Computed values

* tetragonal strontium titanium oxide (space group I4/mcm, tetragonal), Hg_Ti, M_tot = 1 μ_B at q = +1, M_tot = 0 μ_B at q = 0, metastable state at q = +1: DFT-HSE06 (remark: one charge is never the lowest (negative U); depends on the cell's size; may include a distortion of the host itself; such barriers missed their lab check, and real ones can be far lower) classical thermal barrier for electron capture from the 1D configuration-coordinate model, starting charge state +1 0.46 eV, non-radiative electron-capture barrier by Marcus theory, starting from charge state +1 0.39 eV, Marcus hole-capture barrier, q = 0 0.00 eV
* diffusion of Hf along the Σ11 (113)[1-10] symmetric tilt GB in fcc Cu: DFT-PBEsol (remark: the same calculation in r2SCAN missed its lab check) segregation energy referenced to the solute's lowest-energy site in bulk Cu (negative values favor segregation) -0.40 eV
* MoCp(CO)2(NO) adsorbed on Mo(110) precovered with 9.1 CO per nm², in-plane cell area 1.75 nm²: r2SCAN+rVV10//rev-vdW-DF2 (remark: the same calculation in rev-vdW-DF2 missed its lab check on clean surfaces; an adsorbed state may be short-lived; it may split as it lands) ΔΔE_ads vs. clean surface (positive = weaker binding) 1.16 eV
* non-crystalline In–Ga–Zn oxide with [In]:[Ga]:[Zn] = 5:1:6, O atom (bonded to 3 In and 1 Zn; 3.94 Å from the defect) at an O vacancy with one H 2.4 Å away (charge -1; as H on metal; the missing O was bonded to 1 In and 2 Zn; the metals nearest to the vacant site are Zn at 1.5 Å, Zn at 1.6 Å, In at 2.4 Å, Zn at 2.8 Å and Zn at 2.9 Å): DFT-r2SCAN (remark: such values missed their lab check; a learned potential made the glass; it may ionize in a larger cell; metals trap two of the electrons, and in HSE06 such forms are almost never as stable as charge +1) ¹⁷O quadrupolar coupling constant C_Q 2.52 MHz, quadrupole asymmetry parameter η 0.46
* interstitial O near the interface of Hf0.5Zr0.5O2/SiO2 on Si(001), 0.1 Å into the amorphous Hf0.5Zr0.5O2 from interface 2, the first interface of SiO2 with Hf0.5Zr0.5O2, bonded to 1 Si + 2 Zr at charge 0, bonded to 1 Si + 2 Zr at charge -2: HISS (remark: one site in one model; shallow levels aren't counted; the defect moves or rebonds away from this site; its depth differs with its charge) stable charge state throughout the Si band gap -2 e
* nitrogen substituting for oxygen near the interface of amorphous Al2O3 on amorphous InGaZnO4, layer: amorphous Al2O3, distance from interface 2: 2.6 Å, bonded atoms: 2 Al: DFT-HSE06 (remark: one site in one model; its depth differs with its charge) total spin magnetisation in charge state +2 1 Bohr magnetons, distance from the N atom to its nearest bonded neighbor, O, in the +2 charge state 1.406 Å, IAO-based partial atomic charge on N at total charge +2 -0.29 e, largest Hirshfeld-projected spin on any one atom, an N atom, charge state +2 0.69 Bohr magnetons
* HfF4(100), ligand transfer F* + SiI4 → I* + SiFI3, which hands I to a top Hf atom (originally bonded to 6 F), surface area of 1.52 nm² per cell: r2SCAN+rVV10 difference in zero-point energy between the transition state and the adsorbed state (TS minus adsorbed) 0.00 eV, ZPE correction to the transition-state energy (vs. separated reactants) 0.01 eV, ZPE correction to the adsorption energy before reaction 0.02 eV
* Ru(0001) slab with an ordered (2×2) overlayer of O adatoms in threefold hcp positions (¼ monolayer), C atom (in C13H17HfO; bonded to 3 C and Hf; one of 2 alike) of reacted Hf(MeCp)2Me(OMe) (split into C13H17HfO (on O) and CH3 (on Ru)), at a coverage of 0.57/nm²: r2SCAN on r2SCAN+rVV10 geometries (remark: other products may be lower) net Bader charge of the carbon atom in the ground state -0.08 e, Bader charge of C with the core hole (hole charge included) -1.26 e, increase in the adsorbate's Bader electron population with the core hole (an overestimate of the charge transfer) 0.47
* InMe3 adsorbed on bare rutile GeO2(110), coverage 0.93 per nm², reacted: split into InC2H6 (on O) and CH3 (on Ge), 1 In-C bond opened: r2SCAN+rVV10 closest bonding distance of adsorbate In to surface O 2.26 Å, closest bonding distance of adsorbate C to surface Ge 1.93 Å
* zinc-blende CdTe (space group F-43m), interstitial Zn: DD-RSH-CAM (remark: a lower state may be missing; a charge may not be stable; this method missed its lab check on levels) emission bandwidth at 300 K for hole capture by a center of charge +1 0.30 eV
* interstitial H near the a-HfO2/a-SiO2 interface, host a-HfO2, depth from interface 1: 0.1 Å, bonded neighbors: 1 O at q = +1, 1 Si at q = -1: DFT-HSE06 (remark: one site in one model; shallow levels aren't counted; includes a wider rearrangement of the stack) most stable defect charge state with the Fermi energy at the amorphous HfO2 valence-band edge 1 e, stable charge state at the CBM of amorphous HfO2 -1 e
* disilicon dinitride oxide, PKA on the Si sublattice, sinoite structure with axes ordered c < b < a, struck atom with 3 N and 1 O neighbours, 200-atom supercell at 0 K, kicked along [-1 0.3 -0.33], 23° from pointing at a bonded neighbour, on a path that misses the O atom 1.5 Å ahead by 0.6 Å, one trajectory after a 32.6 eV recoil: r2SCAN molecular dynamics excess potential energy over the defect-free crystal at t = 3.76 fs 9.39 eV, excess potential energy over the defect-free crystal at t = 5.33 fs 12.38 eV, excess potential energy over the defect-free crystal at t = 8.01 fs 10.19 eV, excess potential energy over the defect-free crystal at t = 11.59 fs 12.49 eV, excess potential energy over the defect-free crystal at t = 16.57 fs 14.69 eV, excess potential energy over the defect-free crystal at t = 24.46 fs 18.20 eV
* gallium zinc oxide (amorphous, 1 Ga per 1 Zn), O atom (bonded to 3 Ga; to 2 Ga and 1 Zn without the defect; 1.54 Å from the defect) at an O vacancy (charge +2; the missing O was bonded to 2 Ga and 1 Zn; nearest metals Ga at 1.7 Å, Ga at 2.0 Å, Zn at 2.3 Å, Ga at 2.6 Å and Ga at 2.7 Å): HSE06 on r2SCAN geometries (remark: such values missed their lab check; a learned potential made the glass) ¹⁷O quadrupolar coupling constant C_Q 5.40 MHz
* polar o-ZrO2 with 12.5% of the cations replaced by La and 3.12% of the O sites left vacant as compensation, epitaxial constraint: polar phase (111), biaxial strain 0%, orientation of lowest energy for this phase, 1 SQS, Zr28La4O62: r2SCAN+rVV10 (remark: not checked against measurements; the best-oriented polar phase is strongly distorted) calculated E_gap (counting any defect levels) 4.04 eV
* magnesia (space group Fm-3m, cubic), (B_Mg–Li_Mg) defect complex, charge +1, spin 1/2, about Cs symmetry, nucleus: Mg with 6 O at 2.00 to 2.20 Å, 2.2 Å from the atom with the most spin: DFT-HSE06 (remark: HSE06, which gave the structure, may spread the hole too far; the isotropic part lacks core polarization) isotropic hyperfine constant a(²⁵Mg) 6.31 MHz, axial component b of the ²⁵Mg hyperfine tensor (A∥ = A_iso + 2b) -0.82 MHz
* reaction Si2Cl6* → 2 SiCl3* on Si-terminated Mo3Si(110) precovered with 3.0 N(CH3)2 per nm², in-plane cell area 1.35 nm²: harmonic transition-state theory on RPBE//rev-vdW-DF2 (remark: the layer rearranges into a higher form than its reference, and a lower one may exist; no saddle was found on the path; may be too fast, as any rise to the separated fragments isn't counted; the reactant is unbound in this method, so this means little) log₁₀ of the forward rate constant kf (s⁻¹) at 200 °C -21.8, log₁₀ of the forward rate constant kf (s⁻¹) at 300 °C -15.8, log₁₀ of the forward rate constant kf (s⁻¹) at 400 °C -11.5